First-principles data

Within RPBE on r2SCAN geometries, one impact of a neutral 50 eV Ar atom on reconstructed bare β-Si3N4(0001) (impact at θ_i = 75°, aimed 1.55 Å off N lying 0.5 Å below the top and 1.64 Å off Si lying 0.9 Å below the top, slab held at 0 K, at the moment of strongest force on the projectile) (remark: not checked against measurements; one trajectory, not a mean) is found to have an E_pot − E_pot(slab at rest, projectile at ∞) of 5.39 eV. hydroxylated monoclinic ZrO2(001) (7.5 bridging OH per nm²) with adsorbed MoO2Cl2 (associative (non-dissociative) adsorption at 0.93 nm⁻²) was studied in r2SCAN+rVV10 (remark: partly dissociated, with a bond stretched by over 18%; distant slab atoms move, so it may depend on the cell's size), where its surface distortion energy equals 1.97 eV, its energy cost of distorting the adsorbate from its free geometry to its adsorbed geometry equals 2.22 eV, its adsorbate-slab interaction energy, excluding deformation energies equals -6.27 eV, its nonlocal dispersion contribution to the adsorption energy equals -0.58 eV, its ΔZPVE upon adsorption equals 0.03 eV and its maximum harmonic frequency of the adsorbate equals 1016 1/cm. polar o-HfO2 co-doped on the cation sublattice with La (6.25%) and Ta (6.25%) (ε = +2% (biaxial), (001) film, Hf28La2Ta2O64 SQS supercell, uniform P reversal, oxygen moving across the cation planes via a Pbcm structure) was studied in GGA-PBEsol (remark: not checked against measurements), where its ferroelectric switching barrier equals 165.3 meV per formula unit, its energy of the polarization-reversed state with respect to the starting state, for a fixed dopant arrangement equals -0.2 meV per formula unit and its P_sp (half the switching charge along c) equals 71.9 μC/cm2. A nearest-neighbor Sc_Hf–N_O pair in hafnium(IV) oxide [Pca2_1, No. 29] (charge +3, spin 1/2, on the O site with 3 Hf at a mean 2.10 Å, about C1 symmetry, nucleus: O with 1 N at 1.34 Å, 1 Sc at 2.14 Å and 2 Hf at 2.36 to 2.81 Å, 1.34 Å from the atom with the most spin) was studied in HSE06 (remark: the electron may be partly the host's own), where its net p-electron spin within the atom's projector augmented-wave sphere equals 0.151 electrons. The band of the O-H stretch of weakly hydrogen-bonded OH bonded to Si (the lower in wavenumber of 2 such; one mode per cell) at the reacting site before the step Hf-O-H* + TiCl4 → Hf-O-TiCl3* + HCl (earlier: HfCl4 binds at O-H and loses Cl as HCl, then H2O replaces the grafted group's Cl with OH, releasing HCl (three times)) on SiO2(101) (α-cristobalite, 4.9 single silanols/nm²) (1.6 nm² per periodic cell) was studied in GGA-PBEsol (remark: not checked against measurements), where its IR intensity per cell with the field normal to the surface equals 14 km/mol. Within r²SCAN, GaP (F-43m) with O on 6.25% of the P sites (1.5×10²¹ cm⁻³) (periodic array of neutral dopants, at the undoped r2SCAN lattice) (remark: not checked against measurements) is found to have a mean stress-free linear lattice strain of -0.788 %, a lattice strain Δa/a_0 normalised by the number of dopant atoms per unit volume of -5.11 Å^3 and a calculated lattice-strain component of ΔE_g upon doping of -0.040 eV. A C atom (bonded to 3 H and N; one of 8 alike) of intact adsorbed Hf(NMe2)4 on adsorbate-free Al(111) (areal coverage of 0.91 per square nanometer) was studied in r2SCAN ΔSCF on r2SCAN+rVV10 geometries (remark: not checked against measurements; the hole is probably overscreened in this small cell), where its core-level C 1s binding-energy shift (relative to C bonded to 3 H and N in gaseous Hf(NMe2)4, a mean over 8 such atoms, after adding the adsorbate-free surface's work function) equals -1.02 eV and its final-state (screening) part of the C 1s shift (relative to C bonded to 3 H and N in gaseous Hf(NMe2)4, a mean over 8 such atoms, after adding the adsorbate-free surface's work function) equals -2.06 eV. Within ωB97M-V/SMD//B3LYP-D4 with no outer waters, the aqueous half-reaction [TiOF(OH)3]²⁻ + H⁺ + e⁻ ⇌ [TiF(OH)4]²⁻ (remark: this method missed its lab check; the method's mean absolute error on like measurements is 0.49 V) is found to have a standard redox potential (vs. SHE) of -0.62 V. Within r²SCAN, interstitial H near the interface of amorphous Y2O3 on amorphous SiO2 (1.3 Å into the amorphous SiO2 from interface 1, bonded to 1 O at charge +1, bonded to 1 Si at charge -1) (remark: one site in one model; includes a wider rearrangement of the stack; not converged with the cell's size; the same calculation in HSE06 missed its lab check) is found to have a (+1/-1) charge transition level above the VBM of amorphous Y2O3 of 2.37 eV. Within HISS, a-In-Ga-O (In:Ga = 2:1) containing an Cl_i defect (site where the -1 charge state is a chloride anion, Cl coordinated to one Ga at 2.28 Å and two In at 2.78 and 2.86 Å, E_F at the conduction band edge, with respect to 1/2 Cl2) (remark: a learned potential made the glass; not checked against measurements; one site in one model) is found to have a ΔE_f (charge -1) of -0.76 eV. Within r²SCAN, an In atom (bonded to 6 O; 3.40 Å from the defect) at interstitial H (charge -1; as H on metal; nearest metals In at 1.9 Å, In at 2.0 Å, In at 2.8 Å, Zn at 3.0 Å and In at 3.2 Å) in amorphous indium-zinc oxide (5:1 In:Zn) (remark: such values missed their lab check, which had only other elements; a learned potential made the glass; usually not the lowest form at this charge; includes a lasting rearrangement of the glass; the sign means little, as η is near 1) is found to have a ¹¹⁵In C_Q of 198 MHz and an asymmetry parameter of the nuclear quadrupole interaction of 1. Within rev-vdW-DF2, an ordered monolayer of the sulfonic acid C6H6O3S (R-SO3H → RSO3* + H*, R = phenyl, H* on a surface anion) on α-Al2O3 (surface orientation (1-102), no adsorbates) (remark: this kind of calculation missed its lab check) is found to have a preferred areal density based on per-molecule energy (2.74 versus 4.11) of 2.74 molecules/nm². Sn impurity in hafnium diboride [P6/mmm, No. 191] (chemical potentials bounded by the elemental phases or spontaneous vacancy formation, competing compounds not considered) was studied in PBEsol on r2SCAN geometries (remark: not checked against measurements; may not be converged with the cell's size; this route is in doubt), where its activation energy for interstitial diffusion at equilibrium under Hf-rich conditions, referenced to the most stable site equals 10.77 eV and its activation energy for interstitial diffusion at equilibrium under B-rich conditions, referenced to the most stable site equals 13.25 eV. the first intermediate in the aqueous oxidation of the Si-H bond of SiH(NH2)2-H (a cluster model of hydrogen-rich nitride or polysilazane) by HO2⁻ (3 further explicit waters, etchant at 1 mol/L, multistep oxidation; at this point: adduct) was studied in ωB97M-V/SMD//B3LYP-D4, where its WBI of the Si–H bond to the leaving group equals 0.82, its IAO net charge q(Si) of the central atom equals 1.28 e, its IAO partial charge of the leaving hydrogen atom equals -0.25 e and its new-bond Si–O Wiberg index equals 0.48. Within binary-encounter-Bethe (BEB) theory on Hartree-Fock orbitals with an ωB97M-V threshold, gaseous MgCp(vinyl) (name: (cyclopentadienyl)(vinyl)magnesium) (remark: not checked against measurements) is found to have a Maxwellian electron-impact ionization rate coefficient at T_e = 2 eV of 8.9e-16 m³/s, a Maxwellian electron-impact ionization rate coefficient at T_e = 3 eV of 5.8e-15 m³/s, a Maxwellian electron-impact ionization rate coefficient at T_e = 5 eV of 3.1e-14 m³/s and a Maxwellian electron-impact ionization rate coefficient at T_e = 10 eV of 1.4e-13 m³/s. near-interface O vacancy in SiO2/Si(001) (5.9 Å into the amorphous SiO2 from interface 1, total charge 0, reaction: Si-Si + a free H atom → Si• + H-Si, or a bridge of H) was studied in RPBE (remark: one path at one site in one model; not checked against measurements), where its energy difference between final and initial states, E_f − E_i equals -0.81 eV.